Computed values

We ran r2SCAN on AgCa2Cu2 [C2/c] and found that its electrons per atom (filled shells, Cu 3d) is 9.9, its band centre from the Fermi level (filled shells, Cu 3d) is -2.94 eV, its electrons per atom (filled shells, Ag 4d) is 9.9 and its band centre from the Fermi level (filled shells, Ag 4d) is -5.10 eV.

When Ga2La3Si [Pnma] is calculated with r2SCAN, the electrons per atom (filled shells, La 5d) is 2.1, the band centre from the Fermi level (filled shells, La 5d) is -1.54 eV, the electrons per atom (filled shells, La 4f) is 0.1, the band centre from the Fermi level (filled shells, La 4f) is -1.24 eV, the electrons per atom (filled shells, Ga 4s) is 1.2 and the band centre from the Fermi level (filled shells, Ga 4s) is -5.86 eV.